DFT results

gamma-InSe | HSE06+D4 | theoretical band gap: 1.01 eV; vs observed: band gap = 1.32 eV (rhombohedral, indirect)